First-principles data

r²SCAN predicts that the (010) face of In3Ga3Sb2As4 (space group Cm, no. 8) (12.8 Å thick film) has an electron affinity of 3.99 eV. r²SCAN+D3(BJ) gives the (11-20) face of HgMg3S2Se2 (space group P3m1, no. 156) (4.1 Å thick film) an electron affinity of 3.34 eV.